Computed values

| compound | symmetry | functional | computed band gap [eV] |
|---|---|---|---|
| Sn3TeS5 | P31m | hybrid DFT (HSE06) | 1.65 |